Simulation summary

crystal	space group	system	method	result
ZnO	R-3m	constrained to the NiO lattice	PBEsol+U	maximum phonon frequency at Γ (simulation cell) 555.1 1/cm
InGaSeTe	P4/mbm	-	MACE-MPA-0 (machine-learned potential)	maximum phonon frequency at Γ (simulation cell) 235.4 1/cm; relative energy vs. Fmmm ordering -6.433 meV atom⁻¹